| crystal | symmetry | system | method | peak power factor with electrons at 300 K for 10 fs [μW/(cm K²)] | peak power factor with holes at 300 K for 10 fs [μW/(cm K²)] |
|---|---|---|---|---|---|
| NaLiZn2Bi2 | P-3m1 | temperature: 300, doping: 20 | a relaxation time of 10 fs in r²SCAN with spin-orbit coupling | 19.6 | 29.8 |